DFT results

A free-standing 1.76 nm thick (100) film of Pt [Fm-3m] (9 atomic layers, 300 K, current along [011]) was studied in PBEsol (remark: not checked against measurements), where its ballistic conductance per unit width at E − EF = -0.2 eV equals 39.7 G₀/nm, its ballistic conductance per unit width at E − EF = -0.1 eV equals 39.1 G₀/nm, its ballistic conductance per unit width at E − EF = +0.1 eV equals 33.4 G₀/nm and its ballistic conductance per unit width at E − EF = +0.2 eV equals 30.3 G₀/nm.
A self-supporting film (orientation (110), thickness 1.75 nm) of Au (gold) [Fm-3m] (12-monolayer film, J ∥ [1-10], 300 K) was studied in RPBE on rescaled r2SCAN geometries (remark: not checked against measurements), where its ballistic conductance per unit width at E − EF = -0.2 eV equals 19.4 G₀/nm, its ballistic conductance per unit width at E − EF = -0.1 eV equals 19.5 G₀/nm, its ballistic conductance per unit width at E − EF = +0.1 eV equals 20.4 G₀/nm and its ballistic conductance per unit width at E − EF = +0.2 eV equals 20.5 G₀/nm.
A self-supporting film (orientation (100), thickness 2.99 nm) of Nb (columbium) [Im-3m] (18-monolayer film, J ∥ [011], 300 K) was studied in PBEsol + non-self-consistent spin-orbit coupling on rescaled r2SCAN geometries (remark: not checked against measurements), where its ballistic conductance per unit width at E − EF = -0.2 eV equals 60.0 G₀/nm, its ballistic conductance per unit width at E − EF = -0.1 eV equals 55.1 G₀/nm, its ballistic conductance per unit width at E − EF = +0.1 eV equals 46.2 G₀/nm and its ballistic conductance per unit width at E − EF = +0.2 eV equals 39.8 G₀/nm.
A self-supporting film (orientation (100), thickness 0.77 nm) of NiSi (nickel monosilicide) [Pnma] (12 atomic layers, Si termination top and bottom, bulk-truncated d12(Si–Ni) = 0.87 Å, ordered Cl adatoms (5.4 nm⁻²) on the top face only, 300 K, I ∥ [010]) was studied in r2SCAN (remark: not checked against measurements), where its ballistic-limit G/W equals 5.65 G₀/nm, its ballistic conductance normalised to cross-sectional area equals 0.571 ×10¹⁵ S/m², its area-normalized ballistic conductance relative to bulk equals 1.01, its conductivity relative to bulk at the same constant relaxation time equals 0.625 and its ballistic conductance normalized to the clean-film value in the same crystallographic direction equals 0.872.
Within r2SCAN, a self-supporting film (orientation (100), thickness 0.64 nm) of TiN (titanium(III) nitride) [Fm-3m] (3 atomic layers thick, top surface covered by an ordered chlorine overlayer at 5.6 atoms nm⁻², T = 300 K, current ∥ [011]) (remark: not checked against measurements) is found to have a ballistic-limit G/W of 7.31 G₀/nm, a ballistic conductance normalised to cross-sectional area of 0.891 ×10¹⁵ S/m², an area-normalized ballistic conductance relative to bulk of 0.709, a conductivity relative to bulk at the same constant relaxation time of 0.615 and a ballistic conductance normalized to the clean-film value in the same crystallographic direction of 0.756.
A self-supporting film (orientation (110), thickness 1.06 nm) of IrAl intermetallic [Pm-3m] (5-monolayer film, J ∥ [001], 300 K) was studied in PBEsol on rescaled r2SCAN geometries (remark: not checked against measurements), where its ballistic conductance per unit width at E − EF = -0.2 eV equals 11.7 G₀/nm, its ballistic conductance per unit width at E − EF = -0.1 eV equals 11.3 G₀/nm, its ballistic conductance per unit width at E − EF = +0.1 eV equals 10.0 G₀/nm and its ballistic conductance per unit width at E − EF = +0.2 eV equals 9.24 G₀/nm.
Within PBEsol + non-self-consistent spin-orbit coupling on rescaled r2SCAN geometries, a self-supporting film (orientation (0001), thickness 1.75 nm) of MoP (molybdenum monophosphide) [P-6m2] (conduction along [11-20] at 300 K, ordered array of 5.5 nitrogen adatoms per nm² on the upper face of 11 atomic layers ending in molybdenum on both sides) (remark: not checked against measurements) is found to have a ballistic conductance per unit width at E − EF = -0.2 eV of 10.4 G₀/nm, a ballistic conductance per unit width at E − EF = -0.1 eV of 10.6 G₀/nm, a ballistic conductance per unit width at E − EF = +0.1 eV of 9.99 G₀/nm and a ballistic conductance per unit width at E − EF = +0.2 eV of 9.74 G₀/nm.
Within PBEsol on rescaled r2SCAN geometries, a self-supporting film (orientation (11-20), thickness 0.95 nm) of Ru (elemental ruthenium) [P63/mmc] (7-monolayer film, J ∥ [1-100], 300 K) (remark: not checked against measurements; functionals differ widely on its moments) is found to have a ballistic conductance per unit width at E − EF = -0.2 eV of 9.32 G₀/nm, a ballistic conductance per unit width at E − EF = -0.1 eV of 10.5 G₀/nm, a ballistic conductance per unit width at E − EF = +0.1 eV of 9.36 G₀/nm and a ballistic conductance per unit width at E − EF = +0.2 eV of 9.36 G₀/nm.
A free-standing 3.04 nm thick (110) film of NiAl [Pm-3m] (15 atomic layers, with 8.6 N atoms/nm² adsorbed in an ordered layer on the top face, 300 K, current along [001]) was studied in RPBE on rescaled r2SCAN geometries (remark: not checked against measurements), where its ballistic conductance per unit width at E − EF = -0.2 eV equals 32.8 G₀/nm, its ballistic conductance per unit width at E − EF = -0.1 eV equals 33.2 G₀/nm, its ballistic conductance per unit width at E − EF = +0.1 eV equals 30.7 G₀/nm and its ballistic conductance per unit width at E − EF = +0.2 eV equals 29.4 G₀/nm.
A free-standing 4 nm thick (110) film of RhAl [Pm-3m] (19 atomic layers, 300 K, current along [1-10]) was studied in PBEsol on rescaled r2SCAN geometries (remark: not checked against measurements), where its ballistic-limit G/W equals 18.9 G₀/nm, its ballistic conductance normalised to cross-sectional area equals 0.368 ×10¹⁵ S/m², its area-normalized ballistic conductance relative to bulk equals 0.869 and its conductivity relative to bulk at the same constant relaxation time equals 0.739.
Within PBEsol + non-self-consistent spin-orbit coupling on rescaled r2SCAN geometries, a self-supporting film (orientation (111), thickness 1.78 nm) of Ir (iridium) [Fm-3m] (8 atomic layers thick, top surface covered by an ordered oxygen overlayer at 7.8 atoms nm⁻², T = 300 K, current ∥ [1-21]) (remark: not checked against measurements) is found to have a ballistic-limit G/W of 31.2 G₀/nm, a ballistic conductance normalised to cross-sectional area of 1.37 ×10¹⁵ S/m², an area-normalized ballistic conductance relative to bulk of 0.711, a conductivity relative to bulk at the same constant relaxation time of 0.520 and a ballistic conductance normalized to the clean-film value in the same crystallographic direction of 0.859.
Within PBEsol + non-self-consistent spin-orbit coupling on rescaled r2SCAN geometries, a free-standing 3 nm thick (111) film of Mo [Im-3m] (33 atomic layers, 300 K, current along [1-21]) (remark: not checked against measurements) is found to have a ballistic-limit G/W of 19.5 G₀/nm, a ballistic conductance normalised to cross-sectional area of 0.506 ×10¹⁵ S/m², an area-normalized ballistic conductance relative to bulk of 0.400 and a conductivity relative to bulk at the same constant relaxation time of 0.184.